As measured, SrIn2O4 (tunnel structure, Pnma) has a band gap of 3.6 eV. strontium indate [Fd-3m] was studied in r2SCAN+rVV10, where its calculated band gap equals 2.37 eV. Within DFT-HSE06, zirconium disulfide [P2_1/m] is found to have a calculated smallest direct gap of 2.118 eV.